DFT results

interstitial H near the a-SiO₂/a-InGaZnO₄ interface (model 2) (within amorphous InGaZnO₄, 0.8 Å off interface 2, attached to 1 O in charge state q = +1, to 1 Ga and 1 In in charge state q = -1) was studied in TASK (remark: one site in one model; shallow levels aren't counted), where its charge state stable throughout the band gap of amorphous InGaZnO₄ equals 1 e.
Within TASK, Al on Ga's site near the interface of amorphous Al2O3 on amorphous InGaZnO4 (6.3 Å into the amorphous InGaZnO4 from interface 1) (remark: one site in one model; shallow levels aren't counted) is found to have a charge state stable throughout the band gap of amorphous InGaZnO₄ of 0.00 e.